Simulation summary

Within r2SCAN+rVV10, Sn4SiAs6 (space group Cc) is found to have a nearest neighbours (Si–As) of 2.32 Å and a nearest neighbours (Sn–As) of 2.63 Å.